| compound | space group | functional | remark | formation energy per atom [eV atom⁻¹] |
|---|---|---|---|---|
| BaAgAuS2 | Cmme | LDA | doubtful: it includes the strain energy of another functional's geometry | -0.93 |
| Mg2RuIn3 | #166 | HSE | - | -0.06 |
| BeSiB | #216 | r²SCAN | - | 0.41 |
| Ca3GeO5 | #215 | SevenNet-l3i5 (machine-learned potential) | - | -2.56 |
| Hf2PtSe6 | #164 | optB88-vdW | - | -1.09 |
| indium phosphate (InPO4) | #65 | LDA | doubtful: it includes the strain energy of another functional's geometry | -1.92 |
| Ta2WV | #123 | r²SCAN | - | -0.03 |
| CsRbLi2S2 | P4mm | GGA-PBEsol | - | -1.23 |
| Sr6In2GaSi3 | #5 | r²SCAN+SOC | - | -0.54 |
| Ir2BiSbP2 | #4 | WC | doubtful: it includes the strain energy of another functional's geometry | -0.50 |
| HfSnGe2O8 | #35 | GGA-PBEsol | - | -2.12 |
| Co4Al2InGe | Pmmm | GGA-PBEsol | - | -0.29 |